Calculated properties

Task: estimate the DFT (r2SCAN) result for Re substituting for Sn in fluorite-type PtSn2 (1 in 16) (remark: doubtful).
Answer: energy of substitution 2.8 eV

Task: estimate the HSEsol result for an Au-on-Hg substitution (AuHg) in Ga2HgS2Se2 in C2, monoclinic (1/5 substitution).
Answer: theoretical largest energy gap near the Fermi level 1.037 eV, theoretical HOMO-LUMO energy gap ΔEHL 0.481 eV, total magnetic moment per cell 1 Bohr magnetons and maximum local spin moment 0.261 Bohr magnetons

Task: estimate the hybrid DFT (HSE06) result for CoFeScSi2 in I-4m2, tetragonal.
Answer: DOS near EF (about ±0.4 eV) 0.329 states/eV per atom

Q: What does DFT (r2SCAN) give for As3GaIn4N2 in C2/m, monoclinic (remark: doubtful: the cell and its end members may not have kept one structure)?
A: The formation energy referenced to the I4/m phases of In4GaN5 and In4GaAs5 is 201.0 meV/atom.